Simulation summary

compound	space group	method	result
Sr2P2TeO9	P-1	DFT (r2SCAN)	bulk/shear modulus ratio 2.05; speed of longitudinal sound waves 4.72 km/s; transverse acoustic velocity 2.57 km/s; average sound speed v_avg 2.86 km/s; Debye temperature T_D 355 K; minimum lattice thermal conductivity κ_min 0.95 W m⁻¹ K⁻¹
Pd6Cu2Ga	Fmmm	DFT (r2SCAN)	average Bader volume of Pd 15.6 Å3; average Bader volume of Cu 10.7 Å3; average Bader volume of Ga 10.9 Å3